monoclinic HfO$_{2}$, Sn–W defect pair (SnHf–WHf), defect charge of +2 by r2SCAN meta-GGA => partial charge q from Bader analysis of one O atom 3.0 Å away from the defect center, the higher in signed value of 2 types there -1.18 e, Bader partial charge q on one oxygen atom lying 3.1 Å from the defect center -1.28 e, Bader partial charge q on one hafnium atom lying 3.2 Å from the defect center 2.66 e, Bader partial charge q on one oxygen atom lying 3.2 Å from the defect center -1.29 e, Bader partial charge q on one oxygen atom lying 3.7 Å from the defect center -1.25 e, Bader partial charge q on one oxygen atom lying 3.8 Å from the defect center -1.34 e